First-principles data

Task: estimate the rev-vdW-DF2 result for Cd1 Se1 Te1 Zn1 (space group Pmm2) (-1% biaxial strain parallel to (001)).
Answer: atomic volume 29 Å³/atom

Task: estimate the GGA-PBEsol result for SnAsF (space group F-43m).
Answer: atomic volume 19 Å³/atom

Q: What does GGA-PBEsol give for In2 P2 Pb1 (space group Cmcm) (uniaxially strained by -1.6% along [100])?
A: The atomic volume is 24 Å³/atom.

Q: What does CHGNet 0.3.0 (machine-learned potential) give for Hg4 S2 Se1 Te1 (space group P-4m2) (+1.2% biaxial strain parallel to (110))?
A: The atomic volume is 30 Å³/atom.